Calculated properties

AlAgTeSe [I2₁2₁2₁, #24] | HSE06 | ion-clamped dielectric constant 6.54 | refractive index n 2.56 | double refraction 0.054 | reflectance R (hν < Eg) 0.192 | electronic polarizability volume 16.8 Å³ per formula unit
Be₂GeSiP₄ [I4̄, #82], for T = 600 K | r2SCAN | a-axis lattice thermal conductivity of a single 100 nm grain 12 W/m-K | lattice contribution to the thermal conductivity along b within one grain of size 100 nm 12 W/m-K | κL along c in a single 100 nm grain 11 W/m-K
ScAgTe₂ [P3̄m1, #164] | HSE06 + spin-orbit coupling | intrinsic conductivity normalised by the relaxation time τ at room temperature 9.7e-05 ×10¹⁸ per Ω m s | intrinsic conductivity normalised by the relaxation time τ at 600 K 0.040 ×10¹⁸ per Ω m s | intrinsic conductivity normalised by the relaxation time τ at 900 K 0.38 ×10¹⁸ per Ω m s
NiBiSbO₆ [P4₂nm, #102], for T = 600 K | r²SCAN+U | cutoff frequency for 50% of the phonon heat transport in 100 nm grains 83 cm-1 | cutoff frequency for 90% of the phonon heat transport in 100 nm grains 212 cm-1